Computed values

Calculations on intermetallic Y2RhIr (space group P4/mmm) with DFT (r2SCAN) yield a G-modulus of 35.4 GPa, an E of 97.2 GPa, a transverse contraction ratio of 0.37, a crystal density of 9.86 g/cm3, a bulk modulus −V(∂P/∂V) of 128 GPa and a universal anisotropy factor AU of 0.71.
Calculations on Cu5P (space group Cmmm) with DFT (r2SCAN) yield a G-modulus of 50.8 GPa, an E of 137 GPa, a transverse contraction ratio of 0.35, a crystal density of 8.29 g/cm3, a bulk modulus −V(∂P/∂V) of 155 GPa and a universal anisotropy factor AU of 0.34.
With DFT (r2SCAN), we obtain for intermetallic ZrPd6Zn (space group P4/mmm) a G-modulus of 56.0 GPa, an E of 152 GPa, a transverse contraction ratio of 0.36, a crystal density of 10.8 g/cm3, a bulk modulus −V(∂P/∂V) of 175 GPa and a universal anisotropy factor AU of 2.0.
With r²SCAN+U, we obtain for the barium chromium titanium oxide Ba3CrTi2O9 (space group C2/m) a G-modulus of 116 GPa, an E of 286 GPa, a transverse contraction ratio of 0.23, a crystal density of 6.21 g/cm3, a bulk modulus −V(∂P/∂V) of 174 GPa and a universal anisotropy factor AU of 0.13.